Calculated properties

compound & case & method & remark & vertical charge transition level above the VBM of amorphous InGa$_3$Zn$_2$O$_8$ (charge +1 → 0) [eV] & energy gained by relaxing the defect in charge state 0 from the geometry of charge state +1 [eV] & vertical charge transition level above the VBM of amorphous InGa$_3$Zn$_2$O$_8$ (charge 0 → +1) [eV] & energy gained by relaxing the defect in charge state +1 from the geometry of charge state 0 [eV] & configuration coordinate displacement ΔQ for the +1/0 transition [amu^½ Å] \\
\hline
V_O near the a-HfO$_2$/a-InGa$_3$Zn$_2$O$_8$ interface & site with 2 Ga and 1 Zn neighbors in amorphous InGa$_3$Zn$_2$O$_8$, 5.0 Å away from interface 1 & HSE & one site in one model; a metastable level; the glass itself may hold the carrier; this method missed its lab check & 3.46 & 0.94 & 1.10 & 1.42 & 6.7 \\